DFT results

Sn3O2F2 (space group P21/m, #11) by r2SCAN+rVV10 -> theoretical bandgap 0.86 eV
PdSr2Se (space group R-3m, #166) by r2SCANh -> theoretical bandgap 1.20 eV
BeLa2B7 (space group P4bm, #100) by DFT-r2SCAN -> theoretical bandgap 0.00 eV
Ta3IrAl2 (space group P6/mmm) by DFT-r2SCAN -> theoretical bandgap 0.00 eV
ZnSiTeO6 (space group P42nm, #102) by DFT-HSE06 -> theoretical bandgap 3.20 eV
TaNiRh (space group Ama2) by DFT-r2SCAN -> theoretical bandgap 0.00 eV
Si5C5H2 (space group P3m1, #156) by DFT-HSE06 -> theoretical bandgap 2.86 eV
Th5Y5La5H4O20F6 (space group Cm, #8) by DFT-HSE06 -> theoretical bandgap 5.61 eV
GdAg15Al7[BO3(OH)](BO4)7 (space group P1) by DFT-HSE06 -> theoretical bandgap 2.39 eV
ordered Sr0.25Ca0.75Se (space group Pm-3m, #221) by DFT-HSE06 -> theoretical bandgap 2.99 eV
ReHg3Mg8Te12 (space group P1, #1) by DFT-HSE06 -> theoretical bandgap 1.55 eV
ZrMg4S5 (space group P63/mmc, #194) by DD-RSH-CAM with spin-orbit coupling -> theoretical bandgap 0.85 eV